[PET-OMAD-S (machine-learned potential)] Zr₃CN₂ in I4/mmm, no. 139, N_C⁰, 30-atom cell, chemical potentials of the pure elements: ΔE_f = -1.91 eV
[r2SCAN] MgScGaO₄ in R3m, no. 160, Sc_Mg⁰, 28-atom cell, chemical potentials of the pure elements: ΔE_f = -0.02 eV
[SevenNet-l3i5 (machine-learned potential)] CoNiSi₄ in R-3m, no. 166, Niᵢ⁰, 24-atom cell, chemical potentials of the pure elements: ΔE_f = 0.42 eV
[PBE+D3(BJ)] WMoSe₄ in P-3m1, no. 164, Se_W⁰, 36-atom cell, chemical potentials of the pure elements: ΔE_f = 4.65 eV
[PBE] CdSn₂Te₃ in P-3m1, no. 164, Te_Cd⁰, 24-atom cell, chemical potentials of the pure elements (remark: doubtful): ΔE_f = 1.21 eV
[PBE+D3(BJ)] 2H-WSe₂, V_Se⁰, 24-atom simulation cell, W-rich chemical potentials: ΔE_f = 2.38 eV
[SevenNet-l3i5+D3(BJ) (machine-learned potential)] In₄N₃P in P-43m, no. 215, Pᵢ⁰, 32-atom cell, chemical potentials of the pure elements: ΔE_f = 0.97 eV
[LDA] Ca₃AsCl₃ in Pm-3m, no. 221, Clᵢ⁰, 28-atom cell, chemical potentials of the pure elements: ΔE_f = -0.87 eV
[rSCAN] PbCdSnTe₃ in P3m1, no. 156, Sn_Te⁰ (next to 3 Pb and 3 Sn), 24-atom cell, chemical potentials of the pure elements (remark: doubtful: it includes the strain energy of another functional's geometry): ΔE_f = 1.72 eV
[SevenNet-l3i5+D3(BJ) (machine-learned potential)] SiC in I-4m2, no. 119, C_Si⁰, +1% biaxial (001) strain, 32-atom supercell, Si-rich conditions: ΔE_f = 4.98 eV
[LDA] Nb₃WSi₈ in Immm, no. 71, V_Si⁰ (site 1 of 3), 36-atom cell, chemical potentials of the pure elements (remark: doubtful: it includes the strain energy of another functional's geometry): ΔE_f = 3.53 eV
[PBEsol] TiNbRu₂ in Fm-3m, no. 225, Ti_Nb⁰, 32-atom cell, chemical potentials of the pure elements: ΔE_f = -1.27 eV
[LDA] W₂S₃Se in P3m1, no. 156, Fᵢ⁰, 24-atom cell, chemical potentials of the pure elements (remark: doubtful: it includes the strain energy of another functional's geometry): ΔE_f = 1.17 eV
[PET-OMat-S (machine-learned potential)] WMoSe2Te2 in P3m1, neutral Mo-on-Te antisite (next to 3 Mo), 24-atom cell, from the pure elements (remark: doubtful: it includes the strain energy of another functional's geometry): ΔE_f = 3.92 eV
[r2SCAN] SnTe in R-3m, neutral Sn vacancy, under +0.75% of biaxial strain in the (0001) plane, 32-atom cell, Te-rich (remark: doubtful: it includes the strain energy of another functional's geometry): ΔE_f = 0.00 eV
[LDA] MgZnGe₂O₆ in R3, no. 146, Znᵢ⁰, 40-atom cell, chemical potentials of the pure elements (remark: doubtful: it includes the strain energy of another functional's geometry): ΔE_f = 3.65 eV